1. bare wurtzite ZnO(10-10), reaction H2 → H* + H* (dissociative adsorption), cell area 1.34 nm²: r2SCAN+rVV10 (remark: a product with both H on O may be much lower) final length of the H-O bond formed in the reaction 0.98 Å, final length of the H-Zn bond formed in the reaction 1.57 Å